Calculated properties

In experiments on PbSe (Fm-3m), the electron affinity is 4.2 eV. We ran mTASK on the (11-20) surface plane of lead selenide (PbSe) (P6<sub>3</sub>/mmc) (8.4 Å film) and found that its electron affinity is 2.6 eV.
We ran DFT (PBEsol) on the CrAlF<sub>6</sub>(11-20) surface (R-3) (5.0 Å film) and found that its electron affinity is 6.6 eV.
We ran HSE06+D3(BJ) on a 2D sheet of PoSbBr (P3m1) (2 layers) (remark: doubtful) and found that its electron affinity is 6.3 eV.
We ran BLYP+D3 on a 2D sheet of kermesite (antimony oxysulfide) (P-1) (1 layer) and found that its electron affinity is 2.9 eV.
When the Cs<sub>2</sub>AgAuTe<sub>2</sub>(11-20) surface (P-6m2) (9.5 Å film) is calculated with HSE12, the electron affinity is 1.9 eV.
When the (10-10) surface of BaTiV2O8 (P-3m1) (4.8 Å film) is calculated with DFT (r2SCAN), the electron affinity is 3.9 eV.
When the AuCoS<sub>2</sub>(11-20) surface (P6<sub>3</sub>/mmc) (6.6 Å film) is calculated with HSEsol, the electron affinity is 5.0 eV.
We ran DFT (r2SCAN) on the SrHN(001) surface (Cmcm) (13.6 Å film) and found that its electron affinity is 1.1 eV.
When the Pb<sub>2</sub>CdSnTe<sub>4</sub>(11-20) surface (R3m) (11.2 Å film) is calculated with hybrid DFT (HSE06), the electron affinity is 3.9 eV.
We ran DFT (LDA) on the SrAg<sub>2</sub>S<sub>2</sub>(0001) surface (P-3m1) (20.7 Å film) and found that its electron affinity is 4.4 eV.
We ran HSE06+D3 on a sheet of AuNbS3 (P21/m) (1 layer) and found that its electron affinity is 5.2 eV.
We ran hybrid DFT (HSE06) on the Pb<sub>3</sub>SnS<sub>2</sub>Se<sub>2</sub>(110) surface (P4/mmm) (14.9 Å film) and found that its electron affinity is 3.5 eV.
We ran rVV10+SOC on a sheet of NpI3 (Cmcm) (2 layers) and found that its electron affinity is 4.5 eV.
We ran DFT (PBEsol) on the (010) surface plane of lead(IV) sulfide (PbS<sub>2</sub>) (Pnnm) (10.5 Å film) and found that its electron affinity is 3.6 eV.
When the TiGeO<sub>4</sub>(100) surface (I-4m2) (3.7 Å film) is calculated with DFT (PBEsol), the electron affinity is 4.7 eV.
When a 2D sheet of CaS<sub>2</sub>C<sub>2</sub>O<sub>6</sub>F<sub>6</sub> (R-3) (2 layers) is calculated with DFT (LDA), the electron affinity is 1.1 eV.